| Compound | Space group | Case | Theory | Result |
|---|---|---|---|---|
| Al$_5$Ni$_2$Nb | C2/m | $\mathrm{Co_{Ni}}$, 1 in 8 | HSE06 | substitution energy E$_{sub}$ 0.63 eV |
| GaPt$_6$Ge | I-42m | neutral $\mathrm{Ga_{Ge}}$, 32-atom cell | r2SCAN | DOS near E$_F$ (about ±0.4 eV) 0.480 states/eV per atom |